DFT results

Task: estimate the DFT (r2SCAN) result for Mg<sub>12</sub>Zn<sub>6</sub>Ga (space group R-3).
Answer: mean Bader basin volume (Mg) 8.3 Å³, mean Bader basin volume (Zn) 34.7 Å³ and mean Bader basin volume (Ga) 48.5 Å³

Q: What does r²SCAN+U give for MnVF<sub>6</sub> (space group P-1)?
A: The mean Bader basin volume (Mn) is 9.7 Å³, the mean Bader basin volume (V) is 6.5 Å³ and the mean Bader basin volume (F) is 14.8 Å³.

Task: estimate the r²SCAN+rVV10 result for Rb<sub>2</sub>TcBr<sub>4</sub>Cl<sub>2</sub> (space group I4/mmm).
Answer: mean Bader basin volume (Rb) 27.6 Å³, mean Bader basin volume (Tc) 13.2 Å³, mean Bader basin volume (Br) 34.8 Å³ and mean Bader basin volume (Cl) 30.3 Å³

Task: estimate the DFT (r2SCAN) result for wurtz-kesterite Ag<sub>2</sub>ZnSiS<sub>4</sub>.
Answer: mean Bader basin volume (Ag) 21.5 Å³, mean Bader basin volume (Zn) 13.2 Å³, mean Bader basin volume (Si) 5.9 Å³ and mean Bader basin volume (S) 26.2 Å³

Q: What does r²SCAN+rVV10 give for NpSeBr<sub>9</sub> (space group P2<sub>1</sub>/m)?
A: The mean Bader basin volume (Np) is 18.2 Å³, the mean Bader basin volume (Se) is 17.6 Å³ and the mean Bader basin volume (Br) is 36.6 Å³.

Q: What does r²SCAN+rVV10 give for MnGaAlSe<sub>4</sub> (space group I-4)?
A: The mean Bader basin volume (Mn) is 15.2 Å³, the mean Bader basin volume (Ga) is 14.4 Å³, the mean Bader basin volume (Al) is 6.3 Å³ and the mean Bader basin volume (Se) is 34.1 Å³.

Task: estimate the r²SCAN+rVV10 result for Rb<sub>2</sub>AgYbCl<sub>6</sub> (space group Fm-3m).
Answer: mean Bader basin volume (Rb) 30.3 Å³, mean Bader basin volume (Ag) 17.6 Å³, mean Bader basin volume (Yb) 13.5 Å³ and mean Bader basin volume (Cl) 32.3 Å³

Q: What does DFT (r2SCAN) give for Ca<sub>4</sub>Bi<sub>6</sub>O<sub>13</sub> (space group Amm2)?
A: The mean Bader basin volume (Ca) is 12.0 Å³, the mean Bader basin volume (Bi) is 21.2 Å³ and the mean Bader basin volume (O) is 15.3 Å³.

Q: What does DFT (r2SCAN) give for TbOF (space group R-3m)?
A: The mean Bader basin volume (Tb) is 13.5 Å³, the mean Bader basin volume (O) is 14.0 Å³ and the mean Bader basin volume (F) is 12.4 Å³.

Task: estimate the DFT (r2SCAN) result for ScAuZn (space group Immm).
Answer: mean Bader basin volume (Sc) 11.3 Å³, mean Bader basin volume (Au) 25.7 Å³ and mean Bader basin volume (Zn) 16.4 Å³

Q: What does DFT (r2SCAN) give for CaMoN<sub>2</sub> (space group P6<sub>3</sub>/mmc)?
A: The mean Bader basin volume (Ca) is 10.6 Å³, the mean Bader basin volume (Mo) is 11.4 Å³ and the mean Bader basin volume (N) is 11.5 Å³.

Task: estimate the r²SCAN+U result for FeGe<sub>2</sub>O<sub>4</sub> (space group Imma).
Answer: mean Bader basin volume (Fe) 12.7 Å³, mean Bader basin volume (Ge) 9.8 Å³ and mean Bader basin volume (O) 12.6 Å³

Task: estimate the r²SCAN+rVV10 result for K<sub>4</sub>ScPu<sub>3</sub>S<sub>8</sub> (space group R-3m).
Answer: mean Bader basin volume (K) 20.8 Å³, mean Bader basin volume (Sc) 10.7 Å³, mean Bader basin volume (Pu) 20.6 Å³ and mean Bader basin volume (S) 32.0 Å³

Q: What does DFT (r2SCAN) give for AuInSn (space group P-1)?
A: The mean Bader basin volume (Au) is 24.5 Å³, the mean Bader basin volume (In) is 22.4 Å³ and the mean Bader basin volume (Sn) is 24.6 Å³.

Q: What does r²SCAN+rVV10 give for C<sub>19</sub>H<sub>15</sub>BrN<sub>2</sub>O (space group P-1)?
A: The mean Bader basin volume (C) is 10.6 Å³, the mean Bader basin volume (H) is 5.9 Å³, the mean Bader basin volume (O) is 16.6 Å³, the mean Bader basin volume (N) is 15.5 Å³ and the mean Bader basin volume (Br) is 36.1 Å³.

Q: What does DFT (r2SCAN) give for Ba<sub>2</sub>HCl<sub>2</sub>F (space group P4/nmm)?
A: The mean Bader basin volume (Ba) is 25.3 Å³, the mean Bader basin volume (H) is 12.2 Å³, the mean Bader basin volume (Cl) is 31.6 Å³ and the mean Bader basin volume (F) is 14.2 Å³.

Task: estimate the DFT (r2SCAN) result for Ba<sub>3</sub>Rh<sub>2</sub>Hg<sub>2</sub> (space group C2/m).
Answer: mean Bader basin volume (Ba) 30.3 Å³, mean Bader basin volume (Rh) 26.8 Å³ and mean Bader basin volume (Hg) 39.9 Å³

Q: What does r²SCAN+U give for MgV(CO<sub>3</sub>)<sub>2</sub> (space group R-3)?
A: The mean Bader basin volume (Mg) is 4.7 Å³, the mean Bader basin volume (V) is 10.2 Å³, the mean Bader basin volume (C) is 2.8 Å³ and the mean Bader basin volume (O) is 12.5 Å³.

Q: What does DFT (r2SCAN) give for Rb<sub>2</sub>Cu<sub>3</sub>InF<sub>12</sub> (space group C2/m)?
A: The mean Bader basin volume (Rb) is 29.5 Å³, the mean Bader basin volume (Cu) is 8.0 Å³, the mean Bader basin volume (In) is 11.4 Å³ and the mean Bader basin volume (F) is 14.9 Å³.

Q: What does DFT (r2SCAN) give for YNiAl<sub>2</sub> (space group Cmmm)?
A: The mean Bader basin volume (Y) is 16.3 Å³, the mean Bader basin volume (Ni) is 25.4 Å³ and the mean Bader basin volume (Al) is 15.9 Å³.

Q: What does DFT (r2SCAN) give for Tm2Ni3Si5 (space group Ibam)?
A: The mean Bader basin volume (Tm) is 14.2 Å³, the mean Bader basin volume (Ni) is 14.2 Å³ and the mean Bader basin volume (Si) is 14.8 Å³.

Q: What does DFT (r2SCAN) give for TbH3 (space group P-3c1)?
A: The mean Bader basin volume (Tb) is 15.2 Å³ and the mean Bader basin volume (H) is 7.9 Å³.

Task: estimate the DFT (r2SCAN) result for Ti<sub>3</sub>Nb<sub>2</sub>Co<sub>2</sub> (space group C2/m).
Answer: mean Bader basin volume (Ti) 11.6 Å³, mean Bader basin volume (Nb) 18.8 Å³ and mean Bader basin volume (Co) 17.6 Å³

Task: estimate the DFT (r2SCAN) result for VNiPd<sub>2</sub>As<sub>2</sub> (space group Pmc2<sub>1</sub>).
Answer: mean Bader basin volume (V) 10.8 Å³, mean Bader basin volume (Ni) 11.7 Å³, mean Bader basin volume (Pd) 16.3 Å³ and mean Bader basin volume (As) 16.4 Å³

Q: What does DFT (r2SCAN) give for Ga<sub>4</sub>Se<sub>3</sub> (space group Pnnm)?
A: The mean Bader basin volume (Ga) is 18.7 Å³ and the mean Bader basin volume (Se) is 29.5 Å³.

Task: estimate the DFT (r2SCAN) result for hexagonal diamond Sn.
Answer: mean Bader basin volume (Sn) 35.4 Å³

Task: estimate the DFT (r2SCAN) result for Ti<sub>6</sub>PtAs<sub>2</sub> (space group P-62m).
Answer: mean Bader basin volume (Ti) 11.9 Å³, mean Bader basin volume (Pt) 26.7 Å³ and mean Bader basin volume (As) 24.1 Å³

Task: estimate the r²SCAN+rVV10 result for Cs<sub>4</sub>IrH<sub>6</sub> (space group R-3c).
Answer: mean Bader basin volume (Cs) 51.6 Å³, mean Bader basin volume (Ir) 20.3 Å³ and mean Bader basin volume (H) 12.6 Å³

Task: estimate the DFT (r2SCAN) result for Zr<sub>2</sub>CoNi<sub>9</sub> (space group P4/mmm).
Answer: mean Bader basin volume (Zr) 11.9 Å³, mean Bader basin volume (Co) 10.7 Å³ and mean Bader basin volume (Ni) 12.3 Å³

Q: What does DFT (r2SCAN) give for La<sub>2</sub>Co<sub>3</sub>NiSi<sub>4</sub> (space group P-4m2)?
A: The mean Bader basin volume (La) is 20.0 Å³, the mean Bader basin volume (Co) is 14.1 Å³, the mean Bader basin volume (Ni) is 14.2 Å³ and the mean Bader basin volume (Si) is 16.6 Å³.

Q: What does DFT (r2SCAN) give for ScNi2IrB (space group P4/mmm)?
A: The mean Bader basin volume (Sc) is 10.0 Å³, the mean Bader basin volume (Ni) is 12.9 Å³, the mean Bader basin volume (Ir) is 20.2 Å³ and the mean Bader basin volume (B) is 6.8 Å³.

Task: estimate the r²SCAN+rVV10 result for C<sub>10</sub>H<sub>10</sub>CoI (space group Cmcm).
Answer: mean Bader basin volume (Co) 9.9 Å³, mean Bader basin volume (C) 10.8 Å³, mean Bader basin volume (H) 6.3 Å³ and mean Bader basin volume (I) 55.5 Å³